DFT results

r2SCAN molecular dynamics predicts that a primary knock-on gallium atom in GaP (F4̄3m) (struck atom bonded to 4 P, 144 atoms per cell, 0 K, momentum transfer along [-1 0.15 0.55], 46° off the direction to a bonded atom, P lying 4.4 Å downrange at a lateral offset of 1.1 Å) has a greatest kinetic energy of any other atom (after a recoil of 20.6 eV) of 4.1 eV, a greatest kinetic energy of any other atom (after a recoil of 24.8 eV) of 6.2 eV, a greatest kinetic energy of any other atom (after a recoil of 27.1 eV) of 7.5 eV and a greatest kinetic energy of any other atom (after a recoil of 29.7 eV) of 8.9 eV.